Q: What does vdW-DF2 give for N2H4 adsorbed on the clean Ni(111) surface (adsorbed as the whole molecule, 1.20 per square nanometre)?
A: The shortest N_ads–Ni_surf bond distance is 2.12 Å.